When tetragonal In$_8$Mg$_4$Ba in I4/mmm is calculated with r2SCAN meta-GGA, the ħω_max is 34 meV.